Simulation summary

At the r2SCAN+rVV10 level, a B-for-N substitution (BN) (site 4 of 4) in ordered W₀.₅Mo₀.₅N in P3m1 (1-in-16 replacement) shows an electronic density of states near the Fermi level (within about 0.4 eV) of 0.320 states/eV per atom.

According to PBEsol, a Hf-for-Sc substitution (HfSc) in CuScSi in P31m (1-in-9 replacement) has an electronic density of states near the Fermi level (within about 0.4 eV) of 0.255 states/eV per atom.

At the LDA level, P substituting for O in BiRuO3 in R3c (16.7% P) shows an electronic density of states near the Fermi level (within about 0.4 eV) of 0.578 states/eV per atom.

At the r2SCAN+SOC level, S substituting for N (next to 2 Hf, 1 Ti and 3 Zr) in HfZr2TiN4 in P2/m (25% S) shows an electronic density of states near the Fermi level (within about 0.4 eV) of 0.339 states/eV per atom.